Calculated properties

| Formula | System | Functional | Remark | Result |
|---|---|---|---|---|
| gaseous BO(OH) | name: hydroxooxoboron | CCSD(T)//ωB97X-D3(BJ) | not checked against measurements | vertical ionization energy 12.51 eV; first adiabatic ionization energy 12.02 eV |
| clean Ru(0001) | (benzene)(1,3-cyclohexadiene)ruthenium adsorbed on a full inhibitor layer of aniline (bound by aniline → C6H6N* + ½ H2; 1.9 per nm²), supercell area 1.57 nm², p<sub>gas</sub> = 10 Pa | transition-state theory on optB88-vdW//r²SCAN+rVV10 | not checked against measurements; with estimated vibrations | log10 of the equilibrium fractional coverage by the intact molecule at 250 °C, ignoring reactions -4.2 |
| In_6 on clean ZrN(100) | minimum-energy configuration found, non-reacted with the surface | DFT-PBEsol | the same calculation in r2SCAN+rVV10 missed its lab check | per-atom dissociation energy of the supported cluster into isolated adatoms 0.44 eV; dissociation energy for loss of one atom as an isolated adatom 0.55 eV; per-atom atomisation energy of the adsorbed cluster into gas-phase atoms, leaving the clean slab 2.80 eV; fragmentation energy into adsorbed clusters of 4 and 2 atoms 0.13 eV; fragmentation energy into adsorbed clusters of 3 and 3 atoms 0.56 eV |
| rock-salt MgO with 4 Ca for Mg in 16 formula units | one quasi-random cell, stress-free, space group P1, pseudocubic axes a ≤ b ≤ c | DFT (LDA) | the same calculation in r2SCAN+rVV10 missed its lab check | soft TO mode frequency for E ∥ a 342 cm^-1; soft-mode frequency along the b axis 177 cm^-1; frequency of the c-polarised soft phonon 252 cm^-1; relative contribution of the soft mode to the lattice dielectric constant along a 0.07; soft-mode fraction of the ionic dielectric constant along b 0.17; ratio of the soft-mode dielectric strength to the ionic permittivity along c 0.14 |